First-principles data

MnTe (P63/mmc), at 0.5 GPa | vdW-DF | net magnetic moment: 0.00 μB/atom
Sr2TiMnO6 (No. 123), P4/mmm-ordered, unlike-pair fraction 67% | PBE | net magnetic moment: 0.30 μB/atom
VSSe (No. 187), ε_biax = -2% in the (0001) plane | LDA | net magnetic moment: 0.07 μB/atom
MnFePtPd (No. 99), keeping the MnFePtNi lattice | PBE | net magnetic moment: 1.89 μB/atom
CsTiICl2 (P4/mmm), -1.5% uniaxial strain along [100] | PBE | net magnetic moment: 0.40 μB/atom
CaNi2P2O8 (No. 147) | PBE+U | net magnetic moment: 0.00 μB/atom
Ni3Fe (No. 225) | PBE | net magnetic moment: 1.12 μB/atom; vs observed: Ni3Fe (Cu3Au type, Pm-3m): saturation moment per atom = 1.2 μB (0 K, ordered state)
MnCd2ZnO4 (No. 156), keeping the MgCd2ZnO4 lattice | PW91 | net magnetic moment: 0.60 μB/atom
CrNi3Tl2Se4 (No. 115) | LDA | net magnetic moment: 0.22 μB/atom
MoNiB (Pnma) | PBE | net magnetic moment: 0.00 μB/atom
KAgCoO2 (No. 2) | r2SCAN | net magnetic moment: 0.10 μB/atom
KCuCrN2 (No. 115) | PBE | net magnetic moment: 0.40 μB/atom